Calculated properties

α-quartz SiO2(0001) with 9.7 geminal silanols per nm², after 9.7 exchanges per nm² of OH for Cl, one impact of a neutral 50 eV Ar atom, incident along the normal, on a line that passes 1.93 Å from Cl 0.7 Å above the top and 0.54 Å from O 1.4 Å below the top, slab at 0 K, depths below the host's highest atom, negative above it | r²SCAN molecular dynamics (remark: the slab is thin for this impact; one trajectory, not a mean) | depth of the projectile (at 26.5 fs) -0.02 Å | depth of the projectile (at 30.4 fs) 0.41 Å | depth of the projectile (at 78.4 fs) 2.15 Å | depth of the projectile (at 226.3 fs) 3.75 Å | depth of the projectile (at 423.1 fs) 1.76 Å | depth of the projectile (at 588.7 fs) 0.86 Å
reconstructed β-Si3N4(0001) surface, free of adsorbates, one impact of a neutral 15 eV Ar atom, polar angle 0°, aim offset 0.1 Å from the middle of the largest open gap between the top atoms, incoming line 0.24 Å from N (1.7 Å below top) and 1.54 Å from Si (1.9 Å below top), 0 K substrate, depths below the host's highest atom, negative above it | r²SCAN molecular dynamics (remark: one trajectory, not a mean) | depth of the projectile (at 84.5 fs) -0.10 Å | depth of the projectile (at 98.6 fs) -0.65 Å | depth of the projectile (at 112.6 fs) -1.23 Å | depth of the projectile (at 127.7 fs) -1.87 Å | depth of the projectile (at 141.7 fs) -2.46 Å
initially clean buckled-dimer Si(100)-p(2×2) with 10.2 Cl atoms added per nm², one impact of a neutral 15 eV Ar atom, incident normally, aim point 0.1 Å from the uppermost atom, Cl, path passing Cl 1.0 Å above the top at 0.10 Å and Si at the top at 1.68 Å, slab at 0 K, depth is distance below the host's highest atom, negative above it | r²SCAN molecular dynamics (remark: one trajectory, not a mean) | depth of the projectile (at 1.3 fs) -4.72 Å | depth of the projectile (at 8.9 fs) -4.07 Å | depth of the projectile (at 16.7 fs) -3.42 Å | depth of the projectile (at 25.3 fs) -2.79 Å | depth of the projectile (at 27.5 fs) -2.67 Å | depth of the projectile (at 66.9 fs) -2.37 Å